First-principles data

## Sc4AsS4 (space group C2/m)
HSEsol results
atomic volume: 19.7 Å^3/atom